Simulation summary

Within GGA-PBEsol, Li2NiBr5 in Cm (-0.8% biaxial strain in the (010) plane) is found to have a lattice constant a of 9.912 Å, a lattice constant b of 8.850 Å, a lattice constant c of 5.216 Å, a density of 4.028 g/cm³, a mean distance to the nearest neighbour of 2.440 Å and a shortest distance from Li to its first shell of neighbours of 2.596 Å.